crystal  symmetry  theory  result
Ba₃ScUS₆  R-3c  r2SCAN+rVV10  abs(C_Q) for Sc 9.13 MHz; Sc NQR frequency ν_NQR (highest line) 1.95 MHz; EFG V_zz (S) -0.83 ×10²¹ V/m²; S quadrupolar asymmetry parameter η_Q 0.36; abs(C_Q) for S 1.39 MHz; S NQR frequency ν_NQR (highest line) 0.711 MHz
RbMnPaN₃  P2₁/m  r2SCAN  b-axis hole effective mass 0.42 m0
Ba3NiSb2O9  P63/mmc  r2SCAN+U  volume dependence of the magnetic moment, ∂ln m/∂ln V -0.01; K 116 GPa
Sc2Pd2Au  C2/c  r2SCAN  EFG V_zz (Sc) -1.17 ×10²¹ V/m²; Sc quadrupolar asymmetry parameter η_Q 0.25; abs(C_Q) for Sc 6.20 MHz; Sc NQR frequency ν_NQR (highest line) 1.32 MHz; EFG V_zz (Pd) 12.6 ×10²¹ V/m²; Pd quadrupolar asymmetry parameter η_Q 0.59
TlCdFe₂Cl₈  P1  r2SCAN+U+rVV10  formation energy -1.1 eV atom⁻¹
Ba₂Ce(CO₃)₃F  P2₁/m  r2SCAN+U  number of electrons in occupied 2p states per C atom 1.3; occupied C 2p band centre relative to the VBM -7.72 eV; number of electrons in occupied 2p states per O atom 4.7; occupied O 2p band centre relative to the VBM -4.86 eV; number of electrons in occupied 2p states per F atom 5.6; occupied F 2p band centre relative to the VBM -5.05 eV
RbSeS2  P1  r2SCAN+SOC  valence-band spin splitting 48 meV; conduction-band spin splitting Δ_c 4 meV; conduction band spin splitting parameter α_c 0.20 eV Å
SrAlIrO₆  P312  r2SCAN  abs(C_Q) for Al 1.87 MHz; Al NQR frequency ν_NQR (highest line) 0.537 MHz; EFG V_zz (O) 7.21 ×10²¹ V/m²; O quadrupolar asymmetry parameter η_Q 0.52; abs(C_Q) for O 4.46 MHz; O NQR frequency ν_NQR (highest line) 1.28 MHz
Na₂Cu₃O₄  C2/m  r2SCAN  formation energy -1.0 eV atom⁻¹
BaMnF4  I41/amd  r2SCAN+U  E(VB) − E(VB−1) in the spin channel of the valence-band maximum 0.00 eV
TiTaNb₂Mo  P2₁/m  r2SCAN  real part of the dielectric function at 633 nm -3.6; absorptive part ε_2 of the complex permittivity for 633 nm light 21
C₁₇H₁₃BF₄N₂O₃  P-1  r2SCAN+rVV10  number of electrons in occupied 2p states per O atom 4.4; occupied O 2p band centre relative to the VBM -3.85 eV; number of electrons in occupied 2p states per N atom 3.1; occupied N 2p band centre relative to the VBM -5.33 eV; number of electrons in occupied 2p states per F atom 5.6; occupied F 2p band centre relative to the VBM -3.86 eV